clean TiN(100) vs. amorphous Si<sub>3</sub>N<sub>4</sub> (4.3 NH<sub>2</sub>/nm², 4.3 NH/nm²), initial uptake of SiH2I2 with no inhibitor, precursor at 10 Pa | transition-state theory on r2SCAN+rVV10 (no better than guessing on published processes) (remark: this method missed its lab check on sticking probabilities; first steps on ideal surfaces, not a film's selectivity; one patch of a glass that a learned potential made; the limits are for a further step that takes 1 s or no time; the slab has a lower form; this approach missed its lab check on selectivity; uptake on TiN(100) may be too high) | lower bound on log₁₀(r_TiN(100)/r_Si<sub>3</sub>N<sub>4</sub>) at 550 °C 0.9 | upper bound on log10(r_TiN(100)/r_Si<sub>3</sub>N<sub>4</sub>) at 550 °C 3.1